crystal & symmetry & system & functional & remark & result & expt. \\
\hline
MgZnCl4 (magnesium zinc chloride) & P2/m & two-dimensional crystal, 2 layers & RPBE+D3 & - & electron affinity 3.20 eV & - \\
LuPdIn & P-62m & Sn substituting for In, 16.7% Sn & r²SCAN+SOC & - & density of states within about 0.4 eV of the Fermi level 0.480 states/eV per atom & - \\
beta-Sn(100) surface & - & 14.8 Å film & DFT (PBE) & - & work function 4.09 eV & work function = 4.4 eV ((100) face) \\
Li8SrCaB4O12 & P2/m & - & MACE-MPA-0+D3(BJ) (machine-learned potential) & - & energy of formation -2.64 eV/atom & - \\
TaPO5 & P4/nmm & - & DFT (PBEsol) & doubtful & mean electron mass 1.05 m_e & - \\
TaS2 (tantalum sulfide) & - & two-dimensional crystal & DFT (r2SCAN) & doubtful & density of states within about 0.4 eV of the Fermi level 0.594 states/eV per atom & - \\
Li2MgPb intermetallic & P6_3/mmc & (0001) facet, 17.3 Å film & HSEsol & doubtful: the k-mesh, or the interpolation on it, may be too coarse & work function 3.05 eV & - \\
TaWN2 & P3m1 & (11-20) surface, 9.2 Å film & DFT (PBE) & - & mean distance to the nearest neighbour 2.000 Å; distance between the film's outermost nuclei 8.256 Å; shortest distance between two atoms 1.920 Å & - \\
TiPtSi2 (titanium platinum silicide) & Pmc2_1 & (010) facet, 14.0 Å film & DFT (PBE) & - & mean distance to the nearest neighbour 2.423 Å; distance between the film's outermost nuclei 13.49 Å; shortest distance between two atoms 2.363 Å & - \\
GeSc2SeTe3 & Imm2 & (010) surface, 5.7 Å film & HSEsol & - & theoretical band gap 0.93 eV & - \\
orthorhombic CrB(001) surface & - & 5.8 Å film & DFT (PBE) & doubtful & mean distance to the nearest neighbour 1.932 Å; distance between the film's outermost nuclei 4.366 Å; shortest distance between two atoms 1.754 Å & - \\
Bi2Br3I3 & Cm & two-dimensional crystal, 1 layer & PBE+D3(BJ) & - & mean electron mass 0.44 m_e & - \\